With r2SCAN, we obtain for a (11$\bar{2}$0)-oriented rhombohedral Ge1 Sc2 Te1 surface (R3m, rhombohedral) (film thickness 4.0 Å) a calculated energy band gap of 0.23 eV.